Calculated properties

| formula | symmetry | system | theory | result |
|---|---|---|---|---|
| Cu2HgMnS4 | I-42m | - | r²SCAN | quadrupole coupling size (Hg) 19.0 MHz; highest NQR line (Hg) 9.50 MHz |
| La4Pd7Au | P-1 | 197Au Mössbauer parameters | r²SCAN | quadrupole splitting (Au) -3.91 mm/s; field gradient Vzz (Au) -36.3 ×10²¹ V/m²; field gradient's asymmetry (Au) 0.29 |
| NbFeRuIr | Pmmm | - | r²SCAN | field gradient Vzz (Ir) 15.8 ×10²¹ V/m²; field gradient's asymmetry (Ir) 0.33 |
| L21 Ni2VSn | - | - | r2SCAN0 | formation energy -0.3 eV per atom |
| NiPS | P2_13 | - | r²SCAN | log moment slope with log volume 2.34; hydrostatic bulk modulus 121 GPa |
| YAuO | P4/nmm | - | r²SCAN | daylight through a 10 nm film 28 % |
| Zn2SnSiN4 | Pmn2_1 | O substituting for N (ON), 2a site at x = 0, y = 0.68, z = 0.33, in equilibrium with the competing phases the host would decompose into | r2SCAN with HSE06 band edges | formation energy with Fermi level in mid gap 0.13 eV |
| orthorhombic SrBi2Ta2O9(100) deposited on rosiaite-type PbSb2O6(10-12) | - | - | r2SCAN+rVV10 | work of separation 1.06 J/m²; interface dipole -2.66 eV |